| compound | space group | system | functional | magnetic moment per atom [μB per atom] |
|---|---|---|---|---|
| Cr1 S6 Ta2 | C2/m | - | PBEsol+SOC | 0.27 |
| Cu2 F6 La1 | C2/m | (110) surface, film thickness 7.4 Å | r2SCAN | 0.11 |
| Cl3 Mn1 Tl1 | Pnma | (001) surface, film thickness 14.4 Å | HSE06 | 1.00 |
| Fe2 Pb3 Sn1 | Fmm2 | - | r2SCAN | 0.92 |
| Co1 Cu2 Ni1 | R-3m | - | TM | 0.48 |
| C1 Cr1 N1 Ti1 | P4mm | (100) surface, film thickness 10.3 Å | PBEsol | 0.27 |
| Ca4 Co3 Mg1 S8 | Fmm2 | - | r2SCAN | 0.44 |
| Sc5TiIn6 | Immm | - | PBEsol | 0.25 |